rutile germania(100) (P42/mnm, No. 136), 6.6 Å slab / PET-OMat-S (machine-learned potential) / surface energy per unit area 0.8 J/m^2
alpha-lead(II) fluoride(001) (Pnma, No. 62), 7.8 Å slab / CHGNet 0.3.0 (machine-learned potential) / surface energy per unit area 0.2 J/m^2
2H-aluminum nitride(10-10), 5.4 Å slab / PBEsol+D3(BJ) (remark: doubtful: it includes the strain energy of another functional's geometry) / surface energy per unit area 2.7 J/m^2
Au4NI (I-4m2), (100) surface, 7.2 Å film / PET-MAD-S 1.6 (machine-learned potential) / surface energy per unit area -0.1 J/m^2
NiAs-type chromium antimonide(10-10), 7.0 Å slab / DFT (PBE) / surface energy per unit area 0.9 J/m^2
tetragonal platinum dialuminide(100) (I4/mcm, No. 140), 6.1 Å slab / MEAM (force field) / surface energy per unit area 0.9 J/m^2
L10 CoPt (P4/mmm), (101) surface, 13.1 Å film / MACE-MPA-0 (machine-learned potential) / surface energy per unit area 1.8 J/m^2
rock-salt TaC (Fm-3m), (001) surface, 4.4 Å film / CHGNet 0.3.0 (machine-learned potential) / surface energy per unit area 0.8 J/m^2; vs lab value: TaC (phase not stated): mean surface energy 1.29 J/m² (1373 K)
orthorhombic V3GeN(110) (Cmcm, No. 63), 8.6 Å slab / DFT (r2SCAN) / surface energy per unit area 2.4 J/m^2
orthorhombic Ni2GeSi(110) (Pmm2, No. 25), 6.8 Å slab / DFT (PBE) (remark: doubtful: it includes the strain energy of another functional's geometry) / surface energy per unit area 0.9 J/m^2
pyrite-type ZnSe2 (Pa-3), (110) surface, 6.7 Å film / DFT (PBE) / surface energy per unit area 0.3 J/m^2
rhombohedral InGaAl3As5(11-20) (R3m, No. 160), 8.2 Å slab / DFT (PBE) / surface energy per unit area 0.6 J/m^2
tetragonal LaIrGe3(100) (I4mm, No. 107), 8.9 Å slab / PET-OMat-S (machine-learned potential) / surface energy per unit area 0.9 J/m^2
orthorhombic PdPb4(110) (Ccce, No. 68), 8.8 Å slab / DFT (PBEsol) / surface energy per unit area 0.6 J/m^2
TiW3 (Cmmm), (010) surface, 4.5 Å film / DFT (PBEsol) / surface energy per unit area 3.2 J/m^2
monoclinic hafnium titanate(110) (C2/m, No. 12), 3.6 Å slab / MACE-MPA-0 (machine-learned potential) / surface energy per unit area 0.5 J/m^2
rhombohedral CaTlScN2(11-20) (R3m, No. 160), 3.4 Å slab / rev-vdW-DF2 (remark: doubtful: it includes the strain energy of another functional's geometry) / surface energy per unit area 1.3 J/m^2
chalcopyrite BeSnP2(110), 7.6 Å slab / DFT (PBE) (remark: doubtful: it includes the strain energy of another functional's geometry) / surface energy per unit area 0.9 J/m^2
trigonal InGaAlP3(11-20) (P3m1, No. 156), 5.9 Å slab / DFT (PBE) (remark: doubtful: it includes the strain energy of another functional's geometry) / surface energy per unit area 0.8 J/m^2
tetragonal KAg2AsO4(100) (I-42m, No. 121), 11.8 Å slab / r2SCAN+D4 / surface energy per unit area 0.5 J/m^2
orthorhombic WMn2B4(010) (Immm, No. 71), 4.6 Å slab / DFT (PBE) / surface energy per unit area 3.2 J/m^2
anatase titanium dioxide(110) (I41/amd, No. 141), 12.0 Å slab / Buckingham (force field) / surface energy per unit area 2.2 J/m^2; vs lab value: TiO2 (anatase, I41/amd): mean surface energy 0.74 J/m² (anhydrous surface)
SrCa4S5 (R-3m), (11-20) surface, 4.0 Å film / SevenNet-l3i5 (machine-learned potential) / surface energy per unit area 0.7 J/m^2
GaPO4 (I-4), (100) surface, 4.9 Å film / WC (remark: doubtful: it includes the strain energy of another functional's geometry) / surface energy per unit area 0.9 J/m^2